{"compound": "GaP", "system": "As(i) defect", "method": "HSE06 hybrid DFT", "d_min(As–P), q = 0 [angstrom]": 2.30, "d_min(As–Ga), q = -1 [angstrom]": 2.29}